First-principles data

When Al3As2Sb (P6_3mc) is calculated with r²SCAN, the formation energy is -0.46 eV per atom. We ran vdW-DF2 on a neutral vacant Ti site (Va_{Ti}) in Al4CoTi (Amm2) (36 atoms per supercell) and found that its density of states within about 0.4 eV of the Fermi level is 0.534 states/eV per atom. We ran GGA-PBEsol on a neutral Cr interstitial (Cr_{i}) in VCrP2O8F2 (P-1) (28 atoms per supercell) and found that its net spin moment of the cell is 12 μB and its largest spin moment on one atom is 2.595 μB. We ran HSE on a neutral Mg interstitial (Mg_{i}) in AuMg3N (Pm-3m) (40-site supercell, all Δμ = 0 relative to the elemental phases) (remark: doubtful: it includes the strain energy of another functional's geometry) and found that its formation energy is 2.88 eV. When Ga2In (Fd-3m) is calculated with BEEF-vdW (remark: doubtful), the density of states within about 0.4 eV of the Fermi level is 0.489 states/eV per atom. When NiMnCaP2 (I-4m2) is calculated with GGA-PBEsol, the calculated band gap is 0.00 eV. We ran rev-vdW-DF2 on a 2D form of ordered W0.6Mo0.4S1.2Se0.8 (Cm) (2-layer stack) and found that its electron affinity is 4.15 eV. When NbRbOBr4 (C2) is calculated with HSE06+D3(BJ), the calculated widest gap near the Fermi level is 2.883 eV and the calculated gap between filled and empty levels is 2.883 eV. When InPt4 (Imma) is calculated with PET-OMat-S (machine-learned potential) (remark: without LO-TO splitting), the highest zone-center phonon is 185 cm⁻¹. When GaPdBa (P6_3/mmc) is calculated with optB88-vdW, the density of states within about 0.4 eV of the Fermi level is 0.801 states/eV per atom. We ran r²SCAN on Al substituting for Mg in Ba2MgAg2 (P4/mbm) (1 in 6) and found that its density of states within about 0.4 eV of the Fermi level is 0.664 states/eV per atom. When Ge substituting for Sb in ScSbO4 (I41md) (1 in 4) is calculated with mBEEF, the net spin moment of the cell is 1 μB and the largest spin moment on one atom is 0.249 μB. We ran GGA-PBEsol on Li3Co2Hf3 (P-62m) and found that its density of states within about 0.4 eV of the Fermi level is 0.735 states/eV per atom. When the (10-10) surface of Sn5Mg (P-62m) (thickness t = 19.7 Å) is calculated with BEEF-vdW, the calculated band gap is 0.00 eV. We ran AM05 on the (110) surface of Sc3Y2 (I4/mmm) (thickness t = 9.5 Å) and found that its work function is 2.12 eV. When the (10-10) surface of Sn3Mg6Ba2 (P-62m) (thickness t = 22.7 Å) is calculated with HSE, the calculated band gap is 0.00 eV. When a (11-20)-cut slab of InAu2SbBi2 (~9 Å thick, indexed on the ordered crystal's axes, outermost In replaced by Sn) is calculated with SG4, the density of states within about 0.2 eV of the Fermi level is 0.460 states/eV per atom. We ran PET-OMat-S (machine-learned potential) on AlZn3Ag3 (P6_3/m) and found that its formation energy is -0.06 eV per atom. We ran GGA-PBEsol on the (100) surface of InPd2Pu2 (P4/mbm) (thickness t = 3.7 Å) (remark: not the ground state) and found that its work function is 3.05 eV. When AgZnAu10Sb2 (I4/mmm) is calculated with OFR2 (remark: doubtful: it includes the strain energy of another functional's geometry), the energy of mixing from Au5AgSb and Au5ZnSb in the P4/mmm structure is 1.841 meV/atom. We ran optB88-vdW on a Cr dopant on a Ta site (Cr_{Ta}) (site 1 of 2) in 6R-TaSe2 (1 out of 8) (remark: doubtful: the cells may differ in a second way, such as a distortion that only some of them made, so their differences needn't come from the stated change) and found that its density of states within about 0.4 eV of the Fermi level is 0.505 states/eV per atom. We ran HSE06+D3(BJ) on a neutral Zr-on-Hf antisite (site 4 of 4) in Hf4ZrSSe9 (P3m1) (45-atom cell, from the pure elements) (remark: doubtful: it includes the strain energy of another functional's geometry) and found that its formation energy is -0.03 eV. When SnNbS2Se2 (P-3m1) is calculated with optB88-vdW, the density of states within about 0.4 eV of the Fermi level is 0.331 states/eV per atom. We ran SevenNet-l3i5 (machine-learned potential) on AgCo5Ti4 (P4/mmm) and found that its formation energy is -0.33 eV per atom.